Simulation summary

formula & case & theory & remark & result \\
\hline
amorphous In-Ga-Zn oxide (In:Ga:Zn = 3:1:1) & O atom (bonded to 2 In and 1 Zn; 2.99 Å from the defect) at an O vacancy with one H 4.0 Å away (charge -1; as H on metal; the missing O was bonded to 2 In and 2 Zn; the metals nearest to the vacant site are Ga at 1.6 Å, In at 1.6 Å, Zn at 2.1 Å, Ga at 3.2 Å and Zn at 3.4 Å) & LAK on r2SCAN geometries & such values missed their lab check; a learned potential made the glass; it may ionize in a larger cell; metals trap two of the electrons, and in HSE06 such forms are almost never as stable as charge +1; the sign means little, as η is near 1 & ¹⁷O quadrupolar coupling constant C_Q -3.09 MHz \\
amorphous In2O3 & O atom (bonded to 4 In; 2.99 Å from the defect) at an O vacancy (charge 0; the missing O was bonded to 4 In; nearest metals In at 2.0 Å, In at 2.1 Å, In at 2.3 Å, In at 2.8 Å and In at 3.4 Å) & LAK on r2SCAN geometries & such values missed their lab check; a learned potential made the glass; the structure isn't a minimum in HSE06; it may ionize in a larger cell & ¹⁷O quadrupolar coupling constant C_Q -2.23 MHz \\
In-Ga-Zn oxide (amorphous, 1:3:2 metal atomic ratio) & O atom (bonded to 3 Ga at 1.83 to 2.02 Å), quenched, defect-free, sample ID 6 & LAK on r2SCAN geometries & such values missed their lab check; a learned potential made the glass & ¹⁷O quadrupolar coupling constant C_Q 3.01 MHz \\
a-InGaO (In:Ga = 3:1) & O atom (bonded to 2 In and 2 Ga; 3.74 Å from the defect) at interstitial H (charge -1; as a hydroxyl; nearest metals In at 2.4 Å, Ga at 2.6 Å, In at 2.6 Å, In at 2.7 Å and In at 2.8 Å) & DFT-r2SCAN & such values missed their lab check; a learned potential made the glass; it may ionize in a larger cell; metals trap two of the electrons, and in HSE06 such forms are almost never as stable as charge +1 & ¹⁷O quadrupolar coupling constant C_Q -4.10 MHz; asymmetry parameter η of the electric field gradient tensor 0.60 \\
In-Ga-Zn oxide (amorphous, 1:1:2 metal atomic ratio) & O atom (bonded to 1 In, 2 Ga and 1 Zn; 3.49 Å from the defect) at interstitial H (charge -1; as H on metal; nearest metals Ga at 1.7 Å, Zn at 1.8 Å, Zn at 2.3 Å, Ga at 2.4 Å and Ga at 3.5 Å) & HSE06 on r2SCAN geometries & such values missed their lab check; a learned potential made the glass; usually not the lowest form at this charge; the sign means little, as η is near 1 & ¹⁷O quadrupolar coupling constant C_Q -2.08 MHz \\
In-Ga-Zn oxide (amorphous, 2:1:3 metal atomic ratio) & O atom (bonded to 1 In, 1 Ga and 2 Zn; 2.76 Å from the defect) at interstitial H (charge -1; as H on metal; nearest metals Zn at 1.6 Å, In at 1.9 Å, Zn at 2.4 Å, Zn at 2.5 Å and Ga at 2.9 Å) & DFT-r2SCAN & such values missed their lab check; a learned potential made the glass; usually not the lowest form at this charge & ¹⁷O quadrupolar coupling constant C_Q -3.18 MHz; asymmetry parameter η of the electric field gradient tensor 0.65 \\
a-InZnO (In:Zn = 1:2) & O atom (bonded to 2 In and 2 Zn; 2.59 Å from the defect) at interstitial H (charge -1; as H on metal; nearest metals Zn at 1.6 Å, In at 2.2 Å, Zn at 2.4 Å, Zn at 3.1 Å and In at 3.3 Å) & LAK on r2SCAN geometries & such values missed their lab check; a learned potential made the glass; usually not the lowest form at this charge & ¹⁷O quadrupolar coupling constant C_Q 3.21 MHz \\
a-InGaO (In:Ga = 1:1) & O atom (bonded to 3 In; 2.61 Å from the defect) at an O vacancy with one H 3.7 Å away (charge -1; as H on metal; the missing O was bonded to 1 In and 2 Ga; the metals nearest to the vacant site are In at 1.5 Å, In at 2.0 Å, In at 2.4 Å, In at 3.3 Å and Ga at 3.3 Å) & LAK on r2SCAN geometries & such values missed their lab check; a learned potential made the glass; it may ionize in a larger cell; metals trap two of the electrons, and in HSE06 such forms are almost never as stable as charge +1 & ¹⁷O quadrupolar coupling constant C_Q 4.83 MHz \\
amorphous In-Ga-Zn oxide (In:Ga:Zn = 1:4:1) & O atom (bonded to 2 In and 1 Ga; 2.70 Å from the defect) at interstitial H (charge -1; as H on metal; nearest metals Ga at 1.6 Å, Zn at 1.8 Å, Ga at 2.8 Å, Ga at 2.9 Å and In at 3.1 Å) & HSE06 on r2SCAN geometries & such values missed their lab check; a learned potential made the glass; usually not the lowest form at this charge; includes a lasting rearrangement of the glass & ¹⁷O quadrupolar coupling constant C_Q 5.43 MHz \\
In-Ga-Zn oxide (amorphous, 2:3:1 metal atomic ratio) & O atom (bonded to 3 Ga; 2.55 Å from the defect) at interstitial H (charge -1; as H on metal; nearest metals Ga at 1.5 Å, Ga at 2.4 Å, Ga at 2.8 Å, Ga at 3.1 Å and Ga at 3.3 Å) & DFT-r2SCAN & such values missed their lab check; a learned potential made the glass; usually not the lowest form at this charge; includes a lasting rearrangement of the glass & ¹⁷O quadrupolar coupling constant C_Q 4.40 MHz; asymmetry parameter η of the electric field gradient tensor 0.58 \\
a-InGaO (In:Ga = 2:1) & O atom (bonded to 4 In; 3.00 Å from the defect) at interstitial H (charge -1; as H on metal; nearest metals Ga at 1.5 Å, In at 2.5 Å, Ga at 2.6 Å, Ga at 3.1 Å and In at 3.4 Å) & DFT-r2SCAN & such values missed their lab check; a learned potential made the glass; usually not the lowest form at this charge; includes a lasting rearrangement of the glass & ¹⁷O quadrupolar coupling constant C_Q 3.14 MHz; asymmetry parameter η of the electric field gradient tensor 0.01 \\
In-Ga-Zn oxide (amorphous, 3:2:1 metal atomic ratio) & O atom (bonded to 3 In and 1 Zn; 3.58 Å from the defect) at an O vacancy (charge 0; the missing O was bonded to 1 In, 2 Ga and 1 Zn; nearest metals Ga at 1.8 Å, In at 1.8 Å, Zn at 2.5 Å, Ga at 2.5 Å and Ga at 3.5 Å) & HSE06 on r2SCAN geometries & such values missed their lab check; a learned potential made the glass & ¹⁷O quadrupolar coupling constant C_Q 2.47 MHz \\
a-GaZnO (Ga:Zn = 1:2) & O atom (bonded to 3 Zn; 3.69 Å from the defect) at interstitial H (charge -1; as a hydroxyl; nearest metals Zn at 2.5 Å, Ga at 2.5 Å, Zn at 2.6 Å, Zn at 2.7 Å and Zn at 3.0 Å) & DFT-r2SCAN & such values missed their lab check; a learned potential made the glass; metals trap two of the electrons, and in HSE06 such forms are almost never as stable as charge +1; includes a lasting rearrangement of the glass & ¹⁷O quadrupolar coupling constant C_Q 5.06 MHz; asymmetry parameter η of the electric field gradient tensor 0.18 \\
a-InZnO (In:Zn = 5:1) & O atom (bonded to 3 In and 1 Zn; 3.32 Å from the defect) at an O vacancy (charge 0; the missing O was bonded to 4 In; nearest metals In at 1.9 Å, In at 1.9 Å, In at 2.3 Å, In at 2.4 Å and In at 3.8 Å) & LAK on r2SCAN geometries & such values missed their lab check; a learned potential made the glass; it may ionize in a larger cell & ¹⁷O quadrupolar coupling constant C_Q -2.92 MHz \\
amorphous In-Ga-Zn oxide (In:Ga:Zn = 2:1:2) & O atom (bonded to 3 In and 1 Zn; 3.78 Å from the defect) at an O vacancy with one H 2.2 Å away (charge -1; as H on metal; the missing O was bonded to 1 In and 3 Zn; the metals nearest to the vacant site are Zn at 1.5 Å, In at 1.9 Å, Zn at 2.4 Å, Zn at 2.5 Å and Zn at 3.7 Å) & LAK on r2SCAN geometries & such values missed their lab check; a learned potential made the glass; metals trap two of the electrons, and in HSE06 such forms are almost never as stable as charge +1 & ¹⁷O quadrupolar coupling constant C_Q -2.83 MHz \\
a-InZnO (In:Zn = 1:3) & O atom (bonded to 4 Zn; 2.82 Å from the defect) at interstitial H (charge -1; as a hydroxyl; nearest metals Zn at 2.3 Å, Zn at 2.4 Å, Zn at 2.4 Å, In at 2.7 Å and Zn at 2.8 Å) & LAK on r2SCAN geometries & such values missed their lab check; a learned potential made the glass; it may ionize in a larger cell; metals trap two of the electrons, and in HSE06 such forms are almost never as stable as charge +1; includes a lasting rearrangement of the glass & ¹⁷O quadrupolar coupling constant C_Q 1.10 MHz \\
a-InZnO (In:Zn = 2:1) & O atom (bonded to 3 In and 1 Zn; 2.86 Å from the defect) at an O vacancy holding one H (charge -1; as H on metal; the missing O was bonded to 3 In and 1 Zn; nearest metals In at 1.9 Å, In at 2.1 Å, In at 2.6 Å, Zn at 2.7 Å and In at 2.9 Å) & LAK on r2SCAN geometries & such values missed their lab check; a learned potential made the glass; it may ionize in a larger cell; metals trap two of the electrons, and in HSE06 such forms are almost never as stable as charge +1 & ¹⁷O quadrupolar coupling constant C_Q -1.15 MHz \\
a-GaZnO (Ga:Zn = 1:1) & O atom (bonded to 2 Ga and 2 Zn; to 2 Ga and 1 Zn without the defect; 2.77 Å from the defect) at an O vacancy holding one H (charge -1; as H on metal; the missing O was bonded to 2 Ga and 1 Zn; nearest metals Ga at 1.2 Å, Ga at 1.7 Å, Zn at 2.7 Å, Ga at 3.5 Å and Zn at 3.6 Å) & DFT-r2SCAN & such values missed their lab check; a learned potential made the glass; metals trap two of the electrons & ¹⁷O quadrupolar coupling constant C_Q 3.65 MHz; asymmetry parameter η of the electric field gradient tensor 0.83 \\
In-Ga-Zn oxide (amorphous, 1:2:1 metal atomic ratio) & O atom (bonded to 2 Ga and 1 Zn; 3.01 Å from the defect) at interstitial H (charge -1; as a hydroxyl; nearest metals Zn at 2.2 Å, Ga at 2.2 Å, In at 2.7 Å, Zn at 2.8 Å and Ga at 3.1 Å) & HSE06 on r2SCAN geometries & such values missed their lab check; a learned potential made the glass; metals trap two of the electrons, and in HSE06 such forms are almost never as stable as charge +1 & ¹⁷O quadrupolar coupling constant C_Q 3.26 MHz \\
In-Ga-Zn oxide (amorphous, 1:3:6 metal atomic ratio) & O atom (bonded to 3 In and 1 Zn; 2.60 Å from the defect) at interstitial H (charge +1; as a hydroxyl; nearest metals Ga at 2.5 Å, Zn at 2.6 Å, In at 3.0 Å, Zn at 3.0 Å and Zn at 3.1 Å) & DFT-r2SCAN & such values missed their lab check; a learned potential made the glass & ¹⁷O quadrupolar coupling constant C_Q 3.62 MHz; asymmetry parameter η of the electric field gradient tensor 0.56 \\
amorphous Ga-Zn oxide (Ga:Zn = 1:5) & O atom (bonded to 4 Zn; 3.17 Å from the defect) at an O vacancy holding one H (charge +1; as H on metal; the missing O was bonded to 4 Zn; nearest metals Zn at 1.6 Å, Zn at 2.0 Å, Zn at 2.1 Å, Zn at 2.9 Å and Zn at 3.5 Å) & LAK on r2SCAN geometries & such values missed their lab check; a learned potential made the glass & ¹⁷O quadrupolar coupling constant C_Q -2.70 MHz \\
a-GaZnO (Ga:Zn = 5:1) & O atom (bonded to 2 Ga and 1 Zn; to 3 Ga and 1 Zn without the defect; 3.84 Å from the defect) at an O vacancy with one H 2.8 Å away (charge -1; as H on metal; the missing O was bonded to 3 Ga; the metals nearest to the vacant site are Ga at 1.5 Å, Ga at 1.6 Å, Ga at 2.3 Å, Ga at 2.9 Å and Ga at 3.1 Å) & DFT-r2SCAN & such values missed their lab check; a learned potential made the glass; metals trap two of the electrons & ¹⁷O quadrupolar coupling constant C_Q 5.20 MHz; asymmetry parameter η of the electric field gradient tensor 0.37 \\
In-Ga-Zn oxide (amorphous, 5:1:6 metal atomic ratio) & O atom (bonded to 3 In and 1 Zn; 3.57 Å from the defect) at an O vacancy holding one H (charge +1; as H on metal; the missing O was bonded to 3 In and 1 Ga; nearest metals Ga at 1.7 Å, In at 2.4 Å, In at 2.4 Å, In at 2.8 Å and Zn at 3.5 Å) & HSE06 on r2SCAN geometries & such values missed their lab check; a learned potential made the glass; the sign means little, as η is near 1 & ¹⁷O quadrupolar coupling constant C_Q 2.48 MHz \\
In-Ga-Zn oxide (amorphous, 3:1:2 metal atomic ratio) & O atom (bonded to 2 In and 2 Zn; 3.57 Å from the defect) at an O vacancy with one H 2.8 Å away (charge -1; as H on metal; the missing O was bonded to 2 In, 1 Ga and 1 Zn; the metals nearest to the vacant site are In at 1.5 Å, In at 2.1 Å, Zn at 2.2 Å, Ga at 2.2 Å and Ga at 3.4 Å) & HSE06 on r2SCAN geometries & such values missed their lab check; a learned potential made the glass; metals trap two of the electrons, and in HSE06 such forms are almost never as stable as charge +1 & ¹⁷O quadrupolar coupling constant C_Q -3.15 MHz \\
a-GaZnO (Ga:Zn = 2:1) & O atom (bonded to 2 Ga and 1 Zn; 2.85 Å from the defect) at interstitial H (charge -1; as H on metal; nearest metals Ga at 1.5 Å, Zn at 2.2 Å, Ga at 2.7 Å, Ga at 3.2 Å and Zn at 3.7 Å) & DFT-r2SCAN & such values missed their lab check; a learned potential made the glass; usually not the lowest form at this charge & ¹⁷O quadrupolar coupling constant C_Q 4.06 MHz; asymmetry parameter η of the electric field gradient tensor 0.45 \\
amorphous Ga$_2$O$_3$ (a-Ga$_2$O$_3$) & O atom (of a hydroxyl; neighbours Ga at 1.96 Å (which has 5 O), Ga at 1.99 Å (5 O); H at 0.988 Å; 0.99 Å from the defect) at interstitial H (charge -1; as a hydroxyl; nearest metals Ga at 2.4 Å, Ga at 2.6 Å, Ga at 2.6 Å, Ga at 2.7 Å and Ga at 2.8 Å) & HSE06 on r2SCAN geometries & such values missed their lab check; a learned potential made the glass; metals trap two of the electrons; includes a lasting rearrangement of the glass & ¹⁷O quadrupolar coupling constant C_Q -4.87 MHz; asymmetry parameter η of the electric field gradient tensor 0.82 \\
amorphous In-Zn oxide (In:Zn = 1:5) & O atom (bonded to 1 In and 4 Zn; to 4 Zn without the defect; 3.75 Å from the defect) at an O vacancy holding two H (charge +2; as one H on metal and a hydroxyl; the missing O was bonded to 2 In and 2 Zn; nearest metals Zn at 1.8 Å, In at 2.4 Å, In at 2.4 Å, Zn at 2.8 Å and Zn at 3.6 Å) & LAK on r2SCAN geometries & such values missed their lab check; a learned potential made the glass & ¹⁷O quadrupolar coupling constant C_Q 2.59 MHz \\
amorphous In-Ga-Zn oxide (In:Ga:Zn = 10:1:1) & O atom (bonded to 4 In; 3.70 Å from the defect) at interstitial H (charge +1; as a hydroxyl; nearest metals In at 2.8 Å, In at 2.9 Å, In at 2.9 Å, In at 3.0 Å and In at 3.0 Å) & LAK on r2SCAN geometries & such values missed their lab check; a learned potential made the glass; includes a lasting rearrangement of the glass & ¹⁷O quadrupolar coupling constant C_Q -1.44 MHz \\
a-InZnO (In:Zn = 1:1) & O atom (bonded to 1 In and 3 Zn; 3.55 Å from the defect) at interstitial H (charge +1; as a hydroxyl; nearest metals Zn at 2.5 Å, Zn at 2.5 Å, Zn at 2.5 Å, In at 2.7 Å and In at 2.8 Å) & HSE06 on r2SCAN geometries & such values missed their lab check; a learned potential made the glass; includes a lasting rearrangement of the glass & ¹⁷O quadrupolar coupling constant C_Q 1.73 MHz \\
a-InGaO (In:Ga = 1:2) & O atom (bonded to 2 In and 1 Ga at 1.77 to 2.11 Å), quenched, defect-free, sample ID 7 & r2SCAN with semicore states & such values missed their lab check; a learned potential made the glass; the sign means little, as η is near 1 & ¹⁷O quadrupolar coupling constant C_Q -4.23 MHz \\
amorphous InGaZnO4 (cooled at 3 K/ps) & O atom (bonded to 1 Ga and 3 Zn; 3.31 Å from the defect) at an O vacancy with one H 2.4 Å away (charge -1; as H on metal; the missing O was bonded to 2 Ga and 1 Zn; the metals nearest to the vacant site are Zn at 1.4 Å, Ga at 1.4 Å, Ga at 2.0 Å, Zn at 3.4 Å and Zn at 3.7 Å) & LAK on r2SCAN geometries & such values missed their lab check; a learned potential made the glass; it may ionize in a larger cell; metals trap two of the electrons, and in HSE06 such forms are almost never as stable as charge +1 & ¹⁷O quadrupolar coupling constant C_Q -2.67 MHz \\
a-InGaO (In:Ga = 1:5) & O atom (bonded to 3 Ga at 1.84 to 2.08 Å) (the lower in coupling of 2 such), quenched, defect-free, sample ID 8 & LAK on r2SCAN geometries & such values missed their lab check; a learned potential made the glass & ¹⁷O quadrupolar coupling constant C_Q 4.35 MHz \\